A free-standing 1.78 nm thick (111) film of Ir [Fm-3m] (8 atomic layers) was studied in RPBE on rescaled r2SCAN geometries, where its density of states at the Fermi level equals 1.05 states/(eV atom).
Within RPBE on rescaled r2SCAN geometries, a free-standing (001) slab, 0.7 nm thick, of orthorhombic Ni2Si [Pnma] (slab of 12 atomic layers cleaved to leave Ni 0.64 Å above the underlying Si plane on each face) is found to have a density of states at the Fermi level of 0.523 states/(eV atom).
Within DFT-r2SCAN, a free-standing (100) slab, 1.1 nm thick, of cubic Mo [Im-3m] (7 layers of atoms, upper face decorated with ordered chlorine adatoms at an areal density of 10.1 nm⁻²) (remark: its moments are unsure; a lower magnetic state may have been missed) is found to have an electronic density of states D(E_F) per atom of the conducting material of 0.771 states/(eV atom).
Randomly placed Si vacancies in NiSi2 [Fm-3m] (12.1 per 100 lattice sites, or 18% of the Si sites) was studied in LDA on PBEsol geometries (remark: not fully relaxed), where its density of states at the Fermi level equals 0.31 states/(eV atom).
A free-standing 1.93 nm thick (001) film of Al3Ti [I4/mmm] (D022 structure, 9 atomic layers, both faces Al-terminated) was studied in PBEsol on rescaled r2SCAN geometries, where its density of states at the Fermi level equals 0.362 states/(eV atom).
Within DFT-PBEsol, a free-standing 0.63 nm diameter [100] nanowire of Pt [Fm-3m] (8 atoms per repeat) (remark: another spin state competes) is found to have a density of states at the Fermi level of 2.35 states/(eV atom).
A free-standing (0001) slab, 1.88 nm thick, of hexagonal TaN [P-6m2] (13 atomic planes, top and bottom surfaces terminated by tantalum) was studied in RPBE on rescaled r2SCAN geometries (remark: functionals differ widely on its moments), where its density of states at the Fermi level equals 0.268 states/(eV atom).
Within PBEsol on rescaled r2SCAN geometries, a free-standing (001) slab, 0.84 nm thick, of orthorhombic NiSi [Pnma] (slab of 12 atomic layers cleaved to leave Si 0.59 Å above the underlying Ni plane on each face, upper face carrying an ordered array of 5.9 F adatoms per nm²) is found to have an electronic density of states D(E_F) per atom of the conducting material of 0.439 states/(eV atom).
Within DFT-r2SCAN, a free-standing (110) slab, 1.89 nm thick, of cubic AlRh [Pm-3m] (9 monolayers) is found to have a density of states at the Fermi level of 0.264 states/(eV atom).
A random distribution of osmium vacancies in tetragonal Al3Os2 [I4/mmm] (c = 6.0/100 per lattice site, or 15% relative to Os sites only) was studied in DFT-PBEsol, where its density of states at the Fermi level equals 0.33 states/(eV atom).
Randomly placed Co vacancies in CoSi [P213] (3.1 per 100 lattice sites, or 6% of the Co sites) was studied in DFT-PBEsol, where its density of states at the Fermi level equals 0.19 states/(eV atom).
A free-standing wire, 0.48 nm across and running along [111], of cubic Cu [Fm-3m] (10-atom repeat unit) was studied in RPBE on rescaled r2SCAN geometries (remark: partly reconstructed from the ideal cut), where its density of states at the Fermi level equals 0.270 states/(eV atom).
Within LDA on PBEsol geometries, randomly placed Rh vacancies in RhSi [Pnma] (3.0 per 100 lattice sites, or 6% of the Rh sites) is found to have a density of states at the Fermi level of 0.32 states/(eV atom).
A free-standing (111) slab, 0.69 nm thick, of cubic Al [Fm-3m] (3 layers of atoms, upper face decorated with ordered fluorine adatoms at an areal density of 7.3 nm⁻²) was studied in DFT-r2SCAN (remark: partly reconstructed from the ideal cut), where its electronic density of states D(E_F) per atom of the conducting material equals 0.420 states/(eV atom).
Within DFT-PBEsol, amorphous Ir20Al80 (a-Ir20Al80) (amorphized by a melt-quench cycle) (remark: a learned potential made the glass) is found to have a density of states at the Fermi level of 0.29 states/(eV atom).
Within RPBE on rescaled r2SCAN geometries, a free-standing wire, 0.48 nm across and running along [2-1-10], of hexagonal NbSi2 [P6222] (6-atom Nb2Si4 repeat unit) (remark: partly reconstructed from the ideal cut) is found to have a smeared DOS at E_F (Fermi level inside the gap) of 0.103 states/(eV atom).
Within RPBE on rescaled r2SCAN geometries, a free-standing 0.73 nm thick (110) film of Au [Fm-3m] (5 atomic layers) is found to have a density of states at the Fermi level of 0.300 states/(eV atom).
Within RPBE on rescaled r2SCAN geometries, a free-standing (111) slab, 0.37 nm thick, of cubic TiN [Fm-3m] (3 atomic planes, top and bottom surfaces terminated by titanium) is found to have a density of states at the Fermi level of 1.29 states/(eV atom).
Within LDA on PBEsol geometries, amorphous Al4Ca (a-Al4Ca) (amorphized by a melt-quench cycle) (remark: a learned potential made the glass) is found to have a density of states at the Fermi level of 0.44 states/(eV atom) and an energy above the I4/mmm crystal of 0.094 eV/atom.
Within DFT-PBEsol, randomly distributed substitutional B on Si sites in tetragonal WSi2 [I4/mmm] (c = 5.8/100 per lattice site, or 9% relative to Si sites only) is found to have a density of states at the Fermi level of 0.27 states/(eV atom).
Antisite disorder in Pd2Si [P-62m] (long-range order parameter 0.76, where 1 is ordered and 0 random) was studied in r2SCAN on PBEsol geometries (remark: the lattice partly rebuilt itself on relaxing; a cell changed shape, which a film might not allow; not fully relaxed), where its density of states at the Fermi level equals 0.26 states/(eV atom) and its energy per atom relative to the perfect crystal equals 0.142 eV per atom.
Within DFT-PBEsol, randomly placed Nb atoms on Al sites in Al3Nb [I4/mmm] (D022 structure, 12.0 per 100 lattice sites, or 16% of the Al sites) is found to have a density of states at the Fermi level of 0.42 states/(eV atom).
A free-standing (100) slab, 0.66 nm thick, of cubic Ta [Im-3m] (4 monolayers) was studied in PBEsol on rescaled r2SCAN geometries, where its density of states at the Fermi level equals 1.33 states/(eV atom).
Randomly placed W atoms on Ta sites in Ta2N [P-3m1] (3.0 per 100 lattice sites, or 5% of the Ta sites) was studied in r2SCAN on PBEsol geometries, where its density of states at the Fermi level equals 0.38 states/(eV atom).